DFT results

EAM (force field) gives intermetallic CoCu (P-6m2) (remark: without LO-TO splitting) a highest phonon wavenumber at q = 0 (without LO–TO splitting) of 294 cm^-1.